Computed values

formula; case; theory; remark; C_Q (e²qQ/h) of ¹⁷O [MHz]; η (EFG)
amorphous InGaZnO4; "O atom (bonded to 2 In, 1 Ga and 1 Zn; 3.27 Å from the defect) at an O vacancy (charge +2; the missing O was bonded to 2 Ga and 1 Zn; nearest metals Ga at 2.3 Å, Zn at 2.4 Å, Ga at 2.4 Å, Ga at 3.1 Å and In at 3.5 Å)"; r²SCAN; "such values missed their lab check; a learned potential made the glass"; -3.02; 0.53